Simulation summary

tetragonal ordered AlSb0.5P0.5 in P-4m2 by HSE06 hybrid DFT (remark: doubtful: it includes the strain energy of another functional's geometry) -> mixing energy relative to AlP and AlSb in the F-43m structure 75.00 meV per atom
Al4Sb3P in P-43m by r2SCAN meta-GGA (remark: doubtful: it includes the strain energy of another functional's geometry) -> mixing energy relative to AlP and AlSb in the F-43m structure 51.86 meV per atom